First-principles data

formula  space group  system  functional  remark  result
reaction Co(iPr-amd)2* → Co(CH3CH(CH3)NC(CH2)NCH(CH3)CH3)(iPr-amd)* + H* on Si-terminated CoSi2(111) precovered with 5.4 Cl per nm²  -  1.49 nm² cell, iPr-amd: N,N'-diisopropylacetamidinate  optB88-vdW//rev-vdW-DF2  the same calculation in rev-vdW-DF2 missed its lab check on clean surfaces' barriers  saddle-point energy with respect to the gaseous reactant -1.31 eV
half-Heusler MgPtSb  F-43m  r2SCAN structure  r2SCAN  -  v_F (Fermi-surface average) 9.23 ×10⁵ m/s
diamond cubic Si  -  (Sn_Si–Cᵢ) defect complex, charge +1, spin 1/2, about Cs symmetry, nucleus: Sn with 4 Si at 2.55 to 2.70 Å, part of the defect, 3.88 Å from the atom with the most spin  DD-PBE0 on HSE06 geometries  sensitive to the k-mesh; the isotropic part lacks core polarization  Fermi contact term of the ¹¹⁹Sn hyperfine interaction 12.2 MHz; anisotropic ¹¹⁹Sn hyperfine coupling constant b (A∥ = a + 2b) -1.16 MHz
gas-phase reaction [LiMe]2 → 2 LiMe  -  -  a collision-limit estimate on r²SCAN-D4//PBE0-D3(BJ)  not checked against measurements  upper-limit estimate of log10(k_∞ / s⁻¹) at T = 200 °C -3.8; upper-limit estimate of log10(k_∞ / s⁻¹) at T = 300 °C -0.3; upper-limit estimate of log10(k_∞ / s⁻¹) at T = 400 °C 2.2